Relaxed structures from a DFT study of these cases:
- a Si vacancy with added 3 H near the interface of Si2N2O on Si(001)
- a Si vacancy near the interface of Si2N2O on Si(001)

They can include metastable forms and reference structures, such as a clean host or a free molecule. Learned potentials proposed many of the starting structures, and made any amorphous part.

A periodic cell (H11N50O25Si160, charge -1), relaxed in r2SCAN:
246
Lattice="11.5491 0 0 0 11.5491 0 -0.0578 0.2343 28.0609" pbc="T T T"
O 7.358 7.474 0.107
N 11.326 0.234 0.17
N 3.501 3.333 0.357
Si 9.493 3.912 0.72
Si 6.536 11.486 0.671
Si 1.383 0.335 0.89
Si 5.101 3.699 0.919
Si 5.892 7.629 0.867
Si 1.368 7.769 0.911
Si 9.7 0.1 0.983
Si 10.482 7.807 0.988
Si 2.076 4.023 1.139
Si 1.903 9.812 2.033
Si 5.817 1.811 2.101
Si 9.625 5.87 2.074
Si 5.962 9.646 2.092
Si 9.527 2.063 2.249
Si 5.585 5.707 2.181
Si 9.759 9.675 2.245
Si 1.675 2.086 2.409
Si 1.927 5.979 2.362
Si 7.645 5.811 3.435
Si 3.901 9.758 3.372
Si 3.811 1.917 3.481
Si 7.626 1.989 3.587
Si 11.479 5.771 3.589
Si 7.787 9.619 3.559
Si 0.098 9.75 3.606
Si 11.363 2.041 3.738
Si 3.83 5.927 3.687
Si 3.834 0.044 4.88
Si 3.838 3.88 4.865
Si 7.674 3.938 4.889
Si 7.68 7.702 4.894
Si -0.005 7.764 4.898
Si 3.872 7.896 4.905
Si 7.701 11.579 4.902
Si 11.516 0.073 5.006
Si 11.481 3.947 5.042
Si 5.749 3.938 6.245
Si 1.931 0.068 6.289
Si 5.763 0.058 6.251
Si 1.933 3.894 6.266
Si 9.546 3.938 6.325
Si 9.609 7.747 6.26
Si 1.931 7.783 6.259
Si 5.774 7.801 6.288
Si 9.581 11.591 6.324
Si 1.928 1.994 7.644
Si 5.77 2.008 7.601
Si 9.587 1.996 7.649
Si 1.949 5.829 7.604
Si 5.742 5.844 7.63
Si 1.905 9.691 7.646
Si 9.596 5.854 7.661
Si 5.769 9.718 7.656
Si 9.578 9.656 7.654
Si -0.017 2 8.982
Si 3.855 2.021 8.983
Si 7.669 2.007 9.002
Si 0.011 5.811 8.96
Si 3.831 5.82 9.01
Si 7.671 5.849 9.004
Si 3.836 9.706 9.013
Si 7.673 9.701 9.035
Si 11.523 9.668 8.991
Si 0.014 7.719 10.322
Si 3.832 7.752 10.338
Si 11.513 11.617 10.317
Si 3.841 0.121 10.351
Si 7.687 0.099 10.372
Si -0.004 3.914 10.367
Si 3.831 3.902 10.407
Si 7.695 3.924 10.378
Si 7.646 7.758 10.365
Si 9.622 7.72 11.636
Si 1.881 0.139 11.662
Si 9.625 0.1 11.721
Si 5.779 3.917 11.745
Si 5.721 7.709 11.727
Si 1.925 7.752 11.706
Si 5.763 11.645 11.722
Si 1.885 3.926 11.777
Si 9.631 3.89 11.756
Si 9.634 9.65 12.946
Si 1.911 9.75 12.948
Si 5.707 9.675 12.986
Si 1.786 1.991 13.134
Si 5.926 2.009 13.107
Si 1.954 5.867 13.134
Si 9.589 5.851 13.061
Si 9.707 1.976 13.183
Si 5.726 5.801 13.15
H 3.055 1.951 13.885
H 4.779 2.082 14.041
Si 7.678 9.531 14.211
Si 3.78 9.711 14.337
Si 0.008 9.822 14.282
Si 11.51 5.978 14.39
Si 7.801 1.938 14.529
Si 7.686 5.754 14.465
Si 3.846 5.742 14.593
Si -0.001 2.058 14.701
H 3.891 1.194 15.627
Si 7.662 11.359 15.595
Si 7.61 7.725 15.73
Si 3.778 7.802 15.703
Si -0.006 7.991 15.667
Si 7.794 3.883 15.923
Si 0.059 4.202 15.879
Si 11.457 11.498 15.936
Si 3.826 11.31 16.025
Si 3.728 3.918 16.101
Si 9.568 8.215 16.908
Si 5.889 10.63 16.942
Si 1.86 7.869 17.103
Si 5.66 8.145 17.056
Si 5.812 3.707 17.214
Si 9.376 11.116 17.162
Si 9.749 4.415 17.306
Si 1.827 11.084 17.283
Si 1.889 4.683 17.351
O 9.296 1.001 18.005
N 1.869 9.435 18.012
N 1.677 6.345 18.067
N 9.11 9.588 18.056
N 6.074 2.195 18.26
H 10.076 3.355 18.286
O 5.324 7.269 18.444
O 1.498 3.548 18.526
Si 9.772 6.576 18.468
N 1.924 0.669 18.612
N 6.318 4.698 18.637
Si 6.153 0.504 18.724
N 8.26 7.157 19.09
Si 1.731 2.226 19.411
Si 5.505 5.974 19.426
Si 8.851 1.458 19.484
Si 6.641 3.263 19.49
Si 8.297 8.849 19.477
N 4.852 11.219 19.611
Si 3.31 0.354 19.713
Si 1.104 6.572 19.701
N 11.005 7.048 19.673
Si 1.638 9.46 19.71
N 7.5 0.477 19.879
H 7.908 6.673 19.91
O 6.814 9.384 19.945
N 3.37 2.058 19.975
N 8.242 3.013 19.967
N 4.11 5.145 20.017
O 0.063 9.671 20.064
N 2.092 7.924 20.375
O 10.121 1.17 20.453
N 2.514 10.64 20.617
Si 4.121 3.419 20.665
Si 10.832 8.406 20.736
Si 5.506 10.015 20.746
O 5.713 3.119 20.844
N 1.334 5.328 20.805
O 6.271 6.482 20.84
N 0.807 2.494 20.945
N 9.213 8.788 20.955
Si 2.996 5.479 21.254
N 4.722 8.598 21.445
Si 7.491 0.341 21.59
Si 10.845 2.075 21.591
Si 8.426 3.269 21.676
O 10.038 3.5 21.794
Si 1.339 3.907 21.785
Si 3.07 8.136 21.823
N 3.056 3.881 21.885
N 6.025 11.137 21.992
H 7.687 4.441 22.122
Si 5.905 7.459 22.109
O -0.032 8.204 22.203
Si 2.417 10.784 22.287
N 8.709 10.982 22.347
N 8.032 1.776 22.494
N 3.049 6.587 22.534
Si 8.673 9.299 22.49
O 3.607 11.734 22.739
N 7.158 8.485 22.763
O 1.068 11.421 22.859
N 2.59 9.268 23.005
Si 5.132 0.325 23.219
N 10.747 1.43 23.219
Si 9.132 0.724 23.41
N 5.171 2.036 23.39
H 6.045 2.542 23.392
N 0.803 4.263 23.445
N 5.378 6.39 23.472
H 6.76 8.841 23.633
Si 11.093 8.082 23.759
Si 0.805 1.091 23.892
O 7.945 6.067 23.868
N 10.531 6.503 23.947
N 9.724 9.128 23.928
N 2.198 2.124 23.966
Si 3.773 5.976 23.997
Si 3.873 2.61 24.298
Si 11.315 5.105 24.429
N 3.494 4.316 24.451
Si 6.524 5.971 24.613
Si 1.889 3.677 24.669
Si 2.19 9.37 24.655
Si 9.207 5.946 24.827
N 5.404 11.354 24.817
N 0.873 8.226 24.86
N 8.516 11.572 24.91
N 9.868 4.356 25.02
H 1.776 10.704 24.974
H 5.206 10.41 25.123
O 6.551 4.469 25.226
Si 9.199 10.041 25.287
N 3.206 6.787 25.418
O 0.56 0.725 25.458
O 3.455 9.303 25.748
O 6.433 7.111 25.783
N 0.66 5.543 25.885
Si 1.508 6.989 25.882
N 4.123 2.076 25.97
Si 5.411 0.973 26.069
N 6.856 1.956 26.149
O 8.072 9.197 26.122
O 8.915 6.688 26.246
N 9.786 1.743 26.331
N 1.628 3.246 26.339
O 10.408 10.495 26.29
Si 8.251 0.983 26.37
Si 9.756 3.437 26.448
Si 10.972 0.483 26.546
Si 6.871 3.624 26.598
Si 7.699 7.707 26.608
Si 3.55 7.947 26.654
Si 2.938 2.436 27.142
Si 0.792 4.425 27.26
N 8.364 3.886 27.367
N 1.99 7.676 27.398
O 5.441 11.655 27.459
O 5.777 4.241 27.576
H 10.028 8.183 27.635
N 10.784 3.983 27.698
O 4.717 8.026 27.734
O 2.405 1.014 27.785
N 8.137 0.288 28.006

A periodic cell (H11N50O25Si160, net moment 1 μB), relaxed in r2SCAN:
246
Lattice="11.5491 0 0 0 11.5491 0 -0.0578 0.2343 28.0609" pbc="T T T"
O 7.359 7.465 0.108
N 11.327 0.234 0.172
N 3.502 3.333 0.358
Si 9.492 3.912 0.718
Si 6.537 11.484 0.673
Si 1.384 0.333 0.891
Si 5.102 3.7 0.917
Si 5.894 7.625 0.868
Si 1.368 7.768 0.91
Si 9.701 0.099 0.986
Si 10.483 7.807 0.985
Si 2.078 4.023 1.14
Si 1.906 9.81 2.03
Si 5.819 1.81 2.098
Si 9.627 5.87 2.071
Si 5.966 9.643 2.091
Si 9.529 2.064 2.247
Si 5.589 5.705 2.183
Si 9.761 9.673 2.243
Si 1.677 2.086 2.408
Si 1.93 5.98 2.361
Si 7.649 5.81 3.434
Si 3.905 9.757 3.368
Si 3.814 1.917 3.477
Si 7.628 1.989 3.583
Si 11.481 5.771 3.584
Si 7.79 9.618 3.557
Si 0.101 9.749 3.601
Si 11.366 2.041 3.734
Si 3.833 5.926 3.686
Si 3.839 0.044 4.874
Si 3.843 3.879 4.861
Si 7.68 3.937 4.886
Si 7.686 7.702 4.891
Si -0.002 7.764 4.891
Si 3.876 7.897 4.902
Si 7.706 11.58 4.898
Si 11.522 0.073 4.999
Si 11.486 3.946 5.037
Si 5.768 0.058 6.244
Si 5.754 3.938 6.239
Si 1.936 0.068 6.282
Si 1.938 3.893 6.259
Si 9.553 3.936 6.321
Si 9.616 7.748 6.256
Si 1.933 7.783 6.251
Si 5.779 7.802 6.283
Si 9.589 11.593 6.317
Si 1.935 1.993 7.636
Si 5.778 2.008 7.594
Si 9.598 1.994 7.646
Si 1.95 5.83 7.593
Si 5.748 5.844 7.622
Si 1.908 9.692 7.637
Si 5.775 9.719 7.649
Si 9.588 9.661 7.648
Si 9.604 5.853 7.652
Si -0.004 1.997 8.981
Si 3.862 2.02 8.973
Si 7.679 2.006 8.993
Si 0.017 5.809 8.953
Si 3.833 5.822 8.995
Si 7.679 5.849 8.992
Si -0.018 9.676 8.988
Si 3.839 9.706 9
Si 7.683 9.705 9.024
Si 3.853 0.118 10.337
Si 0.013 7.72 10.307
Si 3.836 7.753 10.324
Si 7.659 7.762 10.348
Si -0.013 11.623 10.326
Si 7.702 0.1 10.364
Si 0.008 3.911 10.363
Si 3.838 3.907 10.388
Si 7.711 3.923 10.364
Si 9.627 7.724 11.629
Si 1.917 0.143 11.678
Si 9.638 0.1 11.717
Si 5.788 3.916 11.716
Si 9.641 3.89 11.75
Si 5.733 7.72 11.701
Si 1.924 7.761 11.684
Si 5.772 11.64 11.704
Si 1.907 3.915 11.777
Si 1.913 9.745 12.947
Si 9.638 9.651 12.941
Si 5.716 9.673 12.978
Si 1.792 1.994 13.128
Si 5.869 2.01 13.08
Si 5.758 5.807 13.109
Si 1.924 5.873 13.105
Si 9.59 5.852 13.051
Si 9.694 1.977 13.177
H 4.622 2.059 13.894
Si 7.683 9.53 14.205
Si 3.787 9.689 14.325
Si 0.01 9.829 14.277
Si 11.502 5.99 14.39
Si 7.76 1.926 14.517
Si 3.85 5.825 14.501
Si 7.691 5.762 14.46
Si 0.004 2.047 14.702
H 3.895 1.114 15.515
H 3.307 2.928 15.576
Si 7.658 11.354 15.594
Si 7.614 7.728 15.729
Si 3.777 7.812 15.723
Si -0.015 8 15.665
Si 7.817 3.876 15.899
Si 0.025 4.2 15.865
Si 11.451 11.494 15.942
Si 3.819 11.275 16.024
Si 3.77 4.192 16.217
Si 9.565 8.218 16.916
Si 5.892 10.626 16.946
Si 1.84 7.88 17.106
Si 5.67 8.143 17.062
Si 5.893 3.665 17.24
Si 9.369 11.119 17.167
Si 9.739 4.416 17.322
Si 1.816 11.084 17.289
Si 1.786 4.713 17.393
O 9.287 1.004 18.008
N 1.863 9.435 18.016
N 1.646 6.352 18.077
N 9.102 9.59 18.057
N 6.083 2.182 18.267
H 10.076 3.347 18.286
O 5.319 7.244 18.431
O 1.486 3.526 18.514
Si 9.766 6.584 18.48
N 1.922 0.667 18.613
N 6.316 4.684 18.637
Si 6.159 0.483 18.739
N 8.25 7.159 19.092
Si 1.722 2.215 19.427
Si 5.505 5.966 19.435
Si 8.854 1.452 19.494
Si 6.644 3.252 19.513
Si 8.29 8.852 19.485
N 4.85 11.215 19.616
Si 3.308 0.349 19.719
Si 1.09 6.58 19.728
N 10.993 7.05 19.687
Si 1.631 9.461 19.717
N 7.502 0.473 19.887
H 7.904 6.679 19.919
O 6.804 9.383 19.938
N 3.368 2.057 19.967
N 8.244 3.01 19.975
N 4.106 5.135 20.007
O 0.053 9.671 20.058
N 2.086 7.925 20.378
O 10.128 1.164 20.453
N 2.507 10.639 20.618
Si 4.115 3.412 20.672
Si 10.822 8.415 20.747
N 1.332 5.318 20.801
O 6.269 6.474 20.841
Si 5.504 10.01 20.758
N 0.806 2.489 20.948
O 5.708 3.115 20.851
N 9.203 8.792 20.959
Si 2.995 5.474 21.253
N 4.719 8.589 21.442
Si 7.492 0.337 21.603
Si 10.845 2.067 21.6
Si 8.431 3.266 21.69
O 10.043 3.496 21.793
Si 1.336 3.902 21.797
Si 3.069 8.133 21.83
N 3.053 3.878 21.884
N 6.024 11.135 21.996
H 7.69 4.441 22.127
Si 5.902 7.452 22.116
O -0.035 8.215 22.207
Si 2.416 10.784 22.293
N 8.711 10.98 22.352
N 8.035 1.773 22.499
N 3.048 6.582 22.531
Si 8.668 9.297 22.501
O 3.607 0.191 22.721
N 7.151 8.484 22.763
O 1.066 11.42 22.859
N 2.594 9.267 23.008
Si 5.128 0.327 23.223
N 10.748 1.425 23.225
Si 9.133 0.72 23.421
N 5.167 2.038 23.388
H 6.047 2.536 23.427
N 0.801 4.259 23.446
N 5.376 6.384 23.471
H 6.759 8.826 23.642
Si 11.09 8.082 23.765
Si 0.808 1.088 23.9
O 7.943 6.065 23.863
N 10.53 6.502 23.942
N 9.718 9.124 23.934
N 2.196 2.124 23.966
Si 3.771 5.973 24.001
Si 3.871 2.608 24.305
N 3.491 4.315 24.45
Si 11.313 5.104 24.43
Si 6.524 5.966 24.614
Si 1.886 3.677 24.676
Si 2.191 9.37 24.661
Si 9.205 5.945 24.823
N 5.396 11.354 24.818
N 0.873 8.226 24.861
N 8.511 11.569 24.915
N 9.867 4.354 25.016
H 1.782 10.707 24.971
H 5.208 10.408 25.124
O 6.55 4.463 25.222
Si 9.195 10.038 25.296
N 3.206 6.789 25.414
O 0.562 0.72 25.463
O 6.432 7.108 25.781
O 3.455 9.302 25.752
N 0.666 5.537 25.88
Si 1.509 6.987 25.882
N 4.124 2.076 25.972
Si 5.41 0.97 26.074
N 6.854 1.953 26.149
O 8.067 9.195 26.127
O 8.915 6.687 26.241
N 9.786 1.742 26.327
N 1.627 3.241 26.342
O 10.407 10.494 26.291
Si 8.25 0.984 26.375
Si 9.755 3.436 26.446
Si 10.971 0.482 26.55
Si 6.87 3.622 26.598
Si 7.697 7.703 26.61
Si 3.551 7.945 26.657
Si 2.938 2.434 27.146
Si 0.792 4.423 27.262
N 8.363 3.885 27.365
N 1.991 7.671 27.398
O 5.442 11.65 27.461
O 5.775 4.244 27.573
H 10.029 8.18 27.632
N 10.783 3.984 27.695
O 4.719 8.021 27.734
O 2.407 1.011 27.786
N 8.138 0.288 28.008

A periodic cell (H11N50O25Si160, net moment 1 μB), relaxed in r2SCAN:
246
Lattice="11.5491 0 0 0 11.5491 0 -0.0578 0.2343 28.0609" pbc="T T T"
O 7.358 7.466 0.11
N 11.325 0.234 0.173
N 3.501 3.332 0.36
Si 9.492 3.911 0.718
Si 6.536 11.483 0.672
Si 1.383 0.333 0.892
Si 5.101 3.699 0.918
Si 5.893 7.625 0.867
Si 1.367 7.767 0.91
Si 9.7 0.098 0.987
Si 10.481 7.805 0.987
Si 2.076 4.022 1.141
Si 1.902 9.808 2.032
Si 5.816 1.809 2.098
Si 9.624 5.868 2.073
Si 5.962 9.642 2.091
Si 9.527 2.062 2.248
Si 5.585 5.704 2.181
Si 9.758 9.671 2.244
Si 1.674 2.084 2.409
Si 1.927 5.978 2.362
Si 7.644 5.807 3.433
Si 3.901 9.754 3.369
Si 3.811 1.914 3.478
Si 7.625 1.986 3.584
Si 11.477 5.768 3.586
Si 7.786 9.614 3.558
Si 0.097 9.744 3.605
Si 11.362 2.038 3.736
Si 3.829 5.923 3.686
Si 3.833 0.041 4.875
Si 3.837 3.876 4.862
Si 7.673 3.934 4.885
Si 7.68 7.697 4.891
Si -0.007 7.759 4.897
Si 3.872 7.893 4.903
Si 7.7 11.576 4.898
Si 11.515 0.069 5.002
Si 11.48 3.943 5.039
Si 5.762 0.054 6.246
Si 5.748 3.933 6.24
Si 1.93 0.064 6.283
Si 1.933 3.889 6.26
Si 9.544 3.933 6.321
Si 9.606 7.74 6.259
Si 1.931 7.778 6.255
Si 5.773 7.796 6.285
Si 9.58 11.587 6.318
Si 1.927 1.989 7.637
Si 5.769 2.004 7.596
Si 9.584 1.99 7.644
Si 1.948 5.823 7.598
Si 5.742 5.839 7.625
Si 1.905 9.688 7.64
Si 9.577 9.653 7.647
Si 9.592 5.845 7.659
Si 5.769 9.714 7.651
Si -0.019 1.993 8.973
Si 3.854 2.015 8.976
Si 7.667 2.001 8.997
Si 0.01 5.805 8.952
Si 3.831 5.814 9.003
Si 7.666 5.838 9.002
Si 3.836 9.703 9.006
Si 7.674 9.699 9.028
Si 11.521 9.664 8.981
Si 3.843 0.117 10.345
Si 0.01 7.714 10.309
Si 3.832 7.747 10.328
Si 11.512 11.611 10.307
Si 7.686 0.095 10.367
Si -0.009 3.907 10.356
Si 3.829 3.896 10.398
Si 7.688 3.911 10.379
Si 7.651 7.755 10.353
Si 1.881 0.125 11.649
Si 9.622 7.721 11.629
Si 5.767 3.895 11.749
Si 9.629 3.889 11.748
Si 5.726 7.71 11.709
Si 1.922 7.752 11.688
Si 5.762 11.637 11.72
Si 9.627 11.645 11.713
Si 1.882 3.912 11.764
Si 9.634 9.649 12.939
Si 1.907 9.741 12.942
Si 5.711 9.666 12.982
Si 1.781 1.972 13.121
Si 5.925 1.989 13.124
Si 5.751 5.798 13.121
Si 1.918 5.862 13.106
Si 9.587 5.85 13.052
Si 9.713 1.977 13.169
H 3.05 1.893 13.877
H 4.801 1.982 14.095
Si 7.681 9.532 14.206
Si 3.78 9.708 14.325
Si 0.006 9.827 14.275
Si 11.498 5.99 14.392
Si 7.817 1.929 14.52
Si 3.841 5.802 14.51
Si 7.691 5.763 14.464
Si -0.002 2.046 14.692
Si 7.677 11.359 15.592
H 3.372 2.842 15.704
Si 7.616 7.733 15.73
Si 3.773 7.814 15.72
Si -0.016 8.002 15.665
Si 7.834 3.88 15.903
Si 0.033 4.199 15.863
Si 11.452 11.498 15.934
Si 3.825 11.315 15.999
Si 3.786 4.171 16.245
Si 9.566 8.219 16.917
Si 5.888 10.658 16.926
Si 1.841 7.891 17.103
Si 5.667 8.153 17.06
Si 5.912 3.677 17.249
Si 9.378 11.119 17.172
Si 9.752 4.42 17.326
Si 1.817 11.106 17.279
Si 1.792 4.716 17.396
O 9.297 1.005 18.011
N 1.868 9.452 18.009
N 1.651 6.359 18.074
N 9.107 9.591 18.059
N 6.094 2.195 18.274
H 10.083 3.349 18.29
O 5.321 7.247 18.426
O 1.482 3.534 18.518
Si 9.771 6.587 18.482
N 1.921 0.673 18.614
N 6.335 4.695 18.646
Si 6.163 0.495 18.736
N 8.255 7.16 19.095
Si 1.725 2.221 19.428
Si 5.513 5.974 19.436
Si 8.861 1.456 19.497
Si 6.654 3.261 19.522
Si 8.293 8.854 19.485
N 4.855 11.223 19.612
Si 3.312 0.355 19.716
Si 1.095 6.587 19.726
N 10.998 7.056 19.685
Si 1.635 9.472 19.712
N 7.507 0.478 19.886
H 7.913 6.68 19.922
O 6.806 9.388 19.933
N 3.373 2.063 19.965
N 8.253 3.013 19.98
N 4.113 5.14 20.005
O 0.058 9.676 20.056
N 2.09 7.933 20.373
O 10.133 1.167 20.458
N 2.513 10.646 20.617
Si 4.121 3.417 20.671
Si 10.827 8.42 20.746
N 1.338 5.325 20.799
O 6.272 6.484 20.842
Si 5.507 10.017 20.754
O 5.713 3.121 20.855
N 0.811 2.494 20.951
N 9.206 8.796 20.96
Si 3.001 5.479 21.25
N 4.722 8.596 21.44
Si 7.496 0.341 21.603
Si 10.851 2.07 21.604
Si 8.438 3.269 21.695
O 10.05 3.5 21.8
Si 1.34 3.909 21.796
Si 3.072 8.139 21.827
N 3.058 3.884 21.883
N 6.027 11.14 21.993
H 7.696 4.444 22.13
Si 5.903 7.459 22.118
O -0.032 8.219 22.206
Si 2.42 10.789 22.292
N 8.714 10.984 22.352
N 8.039 1.777 22.502
N 3.053 6.587 22.528
Si 8.671 9.301 22.501
O 3.611 0.196 22.721
N 7.153 8.491 22.764
O 1.07 11.426 22.858
N 2.596 9.272 23.005
Si 5.131 0.331 23.222
N 10.751 1.428 23.228
Si 9.136 0.722 23.423
N 5.171 2.042 23.39
H 6.049 2.541 23.428
N 0.805 4.265 23.445
N 5.378 6.39 23.472
H 6.76 8.839 23.64
Si 11.092 8.084 23.764
Si 0.811 1.091 23.902
O 7.944 6.069 23.864
N 10.531 6.504 23.942
N 9.721 9.127 23.933
N 2.199 2.128 23.966
Si 3.773 5.977 24
Si 3.873 2.611 24.306
N 3.494 4.319 24.45
Si 11.315 5.106 24.429
Si 6.525 5.97 24.615
Si 1.889 3.681 24.677
Si 2.192 9.372 24.66
Si 9.206 5.947 24.823
N 5.399 11.356 24.817
N 0.875 8.228 24.86
N 8.513 11.569 24.915
N 9.868 4.356 25.016
H 1.782 10.708 24.969
H 5.21 10.409 25.121
O 6.551 4.466 25.222
Si 9.197 10.039 25.296
N 3.206 6.792 25.413
O 0.565 0.723 25.465
O 6.433 7.11 25.782
O 3.455 9.305 25.751
N 0.666 5.539 25.88
Si 1.509 6.989 25.882
N 4.124 2.076 25.973
Si 5.411 0.971 26.073
N 6.855 1.954 26.149
O 8.069 9.196 26.128
O 8.916 6.688 26.242
N 9.787 1.742 26.328
N 1.628 3.244 26.341
O 10.409 10.495 26.291
Si 8.25 0.984 26.376
Si 9.756 3.437 26.445
Si 10.972 0.483 26.55
Si 6.87 3.623 26.598
Si 7.698 7.704 26.611
Si 3.551 7.947 26.656
Si 2.938 2.433 27.147
Si 0.792 4.424 27.262
N 8.364 3.886 27.365
N 1.991 7.673 27.398
O 5.442 11.65 27.459
O 5.775 4.242 27.573
H 10.027 8.18 27.634
N 10.783 3.985 27.695
O 4.719 8.023 27.734
O 2.405 1.011 27.787
N 8.138 0.287 28.008

A periodic cell (H11N50O25Si160, charge +1), relaxed in r2SCAN:
246
Lattice="11.5491 0 0 0 11.5491 0 -0.0578 0.2343 28.0609" pbc="T T T"
O 7.363 7.462 0.11
N 11.329 0.234 0.174
N 3.505 3.332 0.362
Si 9.493 3.914 0.715
Si 6.543 11.481 0.67
Si 1.386 0.334 0.889
Si 5.105 3.699 0.916
Si 5.899 7.623 0.867
Si 1.372 7.769 0.909
Si 9.704 0.101 0.984
Si 10.487 7.808 0.984
Si 2.08 4.025 1.139
Si 1.91 9.81 2.027
Si 5.822 1.808 2.095
Si 9.63 5.872 2.07
Si 5.972 9.64 2.092
Si 9.532 2.066 2.244
Si 5.595 5.704 2.184
Si 9.765 9.674 2.242
Si 1.68 2.087 2.406
Si 1.934 5.981 2.36
Si 7.656 5.812 3.435
Si 3.91 9.757 3.364
Si 3.818 1.915 3.472
Si 7.632 1.988 3.58
Si 11.484 5.771 3.581
Si 7.798 9.616 3.557
Si 0.106 9.748 3.597
Si 11.368 2.041 3.731
Si 3.838 5.926 3.683
Si 3.844 0.043 4.869
Si 3.848 3.877 4.854
Si 7.684 3.936 4.882
Si 7.695 7.701 4.898
Si 0.005 7.764 4.888
Si 3.882 7.897 4.897
Si 7.711 11.579 4.895
Si 11.526 0.073 4.993
Si 11.491 3.947 5.032
Si 5.773 0.058 6.239
Si 5.759 3.939 6.233
Si 1.94 7.784 6.245
Si 1.941 0.066 6.273
Si 1.943 3.894 6.251
Si 9.559 3.935 6.316
Si 9.63 7.748 6.26
Si 5.782 7.802 6.281
Si 9.595 11.59 6.313
Si 1.942 1.993 7.622
Si 5.786 2.009 7.585
Si 9.598 1.992 7.639
Si 1.959 5.829 7.585
Si 5.753 5.844 7.617
Si 1.917 9.692 7.629
Si 5.779 9.721 7.644
Si 9.608 5.847 7.652
Si 9.594 9.666 7.65
Si 0.03 5.815 8.946
Si 0.005 1.995 8.967
Si 3.867 2.022 8.959
Si 7.683 2.006 8.991
Si 3.837 5.827 8.991
Si 7.681 5.853 8.988
Si -0.003 9.668 8.985
Si 3.843 9.703 8.995
Si 7.686 9.702 9.019
Si 3.872 0.124 10.322
Si -0.012 3.904 10.348
Si 0.014 7.718 10.308
Si 3.841 7.754 10.324
Si 7.659 7.762 10.345
Si 11.52 11.627 10.315
Si 7.699 0.097 10.354
Si 3.853 3.904 10.372
Si 7.706 3.927 10.355
Si 9.625 7.723 11.624
Si 1.934 0.109 11.666
Si 5.791 3.921 11.718
Si 9.635 3.902 11.746
Si 5.736 7.72 11.701
Si 1.927 7.76 11.678
Si 5.778 11.634 11.706
Si 9.633 11.637 11.713
Si 1.918 3.954 11.764
Si 9.633 9.645 12.944
Si 1.552 2.001 12.995
Si 1.909 9.729 12.963
Si 5.717 9.669 12.979
Si 5.874 2.01 13.069
Si 9.689 1.978 13.146
Si 5.759 5.811 13.111
Si 1.923 5.891 13.123
Si 9.584 5.859 13.054
H 4.623 2.06 13.886
Si 7.681 9.527 14.21
Si 3.792 9.688 14.329
Si 0.001 9.825 14.279
Si 11.494 6 14.392
Si 7.764 1.926 14.533
Si 3.855 5.83 14.508
Si 7.688 5.763 14.465
Si -0.009 2.051 14.764
H 3.884 1.114 15.505
H 3.296 2.937 15.562
Si 7.654 11.35 15.598
Si 7.611 7.728 15.736
Si 3.774 7.815 15.73
Si -0.019 8.003 15.678
Si 7.814 3.88 15.907
Si 0.017 4.227 15.881
Si 3.809 11.278 16.023
Si 11.443 11.472 15.955
Si 3.764 4.193 16.217
Si 9.56 8.215 16.926
Si 5.885 10.63 16.95
Si 1.84 7.881 17.116
Si 5.667 8.143 17.069
Si 5.886 3.658 17.246
Si 9.356 11.115 17.18
Si 9.729 4.417 17.337
Si 1.817 11.083 17.302
Si 1.789 4.717 17.408
O 9.284 1.004 18.008
N 1.862 9.436 18.019
N 1.645 6.355 18.083
N 9.096 9.587 18.061
N 6.081 2.181 18.267
H 10.085 3.336 18.28
O 5.315 7.241 18.43
O 1.482 3.522 18.511
Si 9.765 6.584 18.495
N 1.919 0.667 18.615
N 6.311 4.682 18.633
Si 6.155 0.484 18.748
N 8.246 7.158 19.095
Si 1.72 2.215 19.434
Si 5.501 5.964 19.439
Si 8.853 1.453 19.499
Si 6.644 3.252 19.516
Si 8.286 8.85 19.495
N 4.847 11.212 19.617
Si 3.307 0.348 19.728
Si 1.088 6.581 19.74
N 10.991 7.049 19.693
Si 1.626 9.461 19.725
N 7.501 0.473 19.887
H 7.893 6.677 19.918
O 6.799 9.383 19.933
N 3.369 2.057 19.965
N 8.245 3.012 19.972
N 4.102 5.133 20.006
O 0.047 9.669 20.053
N 2.083 7.925 20.382
O 10.13 1.164 20.45
N 2.502 10.639 20.621
Si 4.115 3.41 20.676
N 1.332 5.315 20.803
O 6.269 6.472 20.84
Si 10.82 8.417 20.754
Si 5.502 10.008 20.764
O 5.708 3.113 20.85
N 0.807 2.488 20.951
N 9.199 8.79 20.964
Si 2.995 5.472 21.258
N 4.719 8.585 21.44
Si 7.492 0.335 21.607
Si 10.844 2.065 21.603
Si 8.432 3.268 21.692
O 10.044 3.496 21.79
Si 1.336 3.9 21.803
Si 3.07 8.132 21.836
N 3.054 3.876 21.887
N 6.023 11.134 21.996
H 7.69 4.443 22.124
Si 5.901 7.449 22.119
O -0.034 8.222 22.21
Si 2.416 10.784 22.298
N 8.712 10.98 22.353
N 8.036 1.773 22.497
N 3.048 6.58 22.533
Si 8.666 9.297 22.509
O 3.609 0.198 22.708
N 7.149 8.484 22.764
O 1.066 11.418 22.863
N 2.6 9.269 23.012
Si 5.126 0.329 23.223
N 10.748 1.425 23.226
Si 9.134 0.72 23.423
N 5.168 2.04 23.387
H 6.05 2.533 23.44
N 0.801 4.257 23.448
N 5.377 6.382 23.471
H 6.756 8.822 23.644
Si 11.092 8.085 23.771
Si 0.809 1.087 23.903
O 7.944 6.066 23.863
N 10.533 6.503 23.942
N 9.717 9.124 23.938
N 2.198 2.124 23.967
Si 3.773 5.971 24.004
Si 3.873 2.608 24.307
Si 11.315 5.105 24.431
N 3.492 4.314 24.452
Si 6.526 5.965 24.615
Si 1.887 3.677 24.68
Si 2.196 9.372 24.668
Si 9.206 5.947 24.822
N 5.393 11.354 24.817
N 0.876 8.229 24.865
N 8.511 11.57 24.916
N 9.868 4.356 25.016
H 1.791 10.711 24.975
H 5.212 10.406 25.122
O 6.552 4.462 25.221
Si 9.194 10.039 25.3
N 3.208 6.79 25.416
O 0.564 0.719 25.465
O 6.432 7.107 25.781
O 3.46 9.302 25.757
N 0.67 5.537 25.879
Si 1.511 6.988 25.883
N 4.127 2.076 25.975
Si 5.41 0.968 26.075
O 8.064 9.197 26.129
N 6.854 1.953 26.152
O 8.917 6.689 26.24
N 9.788 1.742 26.33
N 1.629 3.24 26.345
O 10.405 10.495 26.296
Si 8.252 0.985 26.375
Si 9.757 3.437 26.445
Si 10.972 0.482 26.55
Si 6.87 3.622 26.598
Si 7.697 7.703 26.609
Si 3.555 7.943 26.659
Si 2.941 2.434 27.147
Si 0.794 4.424 27.261
N 8.365 3.885 27.366
N 1.994 7.67 27.4
O 5.446 11.646 27.461
O 5.778 4.247 27.574
H 10.033 8.179 27.631
N 10.784 3.987 27.696
O 4.72 8.017 27.741
O 2.412 1.011 27.789
N 8.142 0.288 28.01
